compound & case & method & remark & ΔE$_{elec}$ of the reactant complex vs. separated reactants [kJ mol⁻¹] & electronic energy of the Si–O bond-forming first transition state with respect to the separated reactants [kJ mol⁻¹] & electronic energy of the adduct intermediate relative to the separated reactants [kJ mol⁻¹] & product complex (PC) electronic energy relative to infinitely separated reactants [kJ mol⁻¹] \\
\hline
oxidation by aqueous HO$_{2}$⁻ of the Si–H bond in silicon modeled as a Si(SiH$_{3}$)$_{3}$–H cluster & 4 further explicit waters, etchant at 1 mol/L, multistep oxidation & ωB97M-V/SMD//B3LYP-D4 & this method missed its lab check & -30.1 & -24.1 & -32.0 & -460.1 \\